Simulation summary

With r²SCAN, we obtain for the Sr-Ca-Ir compound SrCa2Ir [Cmcm] a calculated band gap of 0.00 eV.
Calculations on the (010) surface plane of CuMoO4-III [P-1] (4.8 Å film) with HSE06 (remark: not the ground state) yield a calculated band gap of 3.18 eV.
With HSE06, we obtain for the (100) surface plane of La-Au-Zn-Al compound LaAu2ZnAl [I-4m2] (4.2 Å film) a calculated band gap of 0.00 eV.
With HSE12s, we obtain for a two-dimensional crystal of B1 Be2 H3 O5 [P1] (3 layers) a calculated band gap of 0.00 eV.
Calculations on Sc5PSe4 [I4/m] with HSE06 yield a calculated band gap of 0.00 eV.
With HSE06, we obtain for the (11-20) surface plane of zirconium tantalum aluminum carbide ZrTa3Al2C2 [P3m1] (4.7 Å film) a calculated band gap of 0.00 eV.
Calculations on the (100) surface plane of scandium ruthenium cobalt phosphide ScRuCoP2 [I-4m2] (7.6 Å film) with HSE06 yield a calculated band gap of 0.00 eV.
With HSE06, we obtain for ordered In0.125Ga0.375Al0.5Sb0.125As0.875 [P1] a calculated band gap of 1.24 eV.